Calculated properties

r2SCAN meta-GGA run on ordered ZnSe0.25S0.75 (P-43m, cubic), interstitial Si atom, an ordered alloy (remark: the spin is unsure; a lower state may be missing) finished: local moment on the Si atom (charge -1, in its PAW sphere) = 0.19 μB